Formula & Space group & Method & Formation energy [eV per atom] \\
\hline
TaCr3Tl2O8 & R-3m & PBE+U & -2.07 \\
SnGe & R-3m & PET-OMAD-S (machine-learned potential) & 0.10 \\
Cd6SeS2Te3 & P31m & PBE+D3(BJ) & -0.54 \\
Ti2PbBaO6 & P4mm & SevenNet-0+D3(BJ) (machine-learned potential) & -2.81 \\